Simulation summary

## RbK2AgO2 [I4/mmm]
DFT-PBEsol results
remark: without LO-TO splitting
highest zone-center phonon frequency: 525 cm⁻¹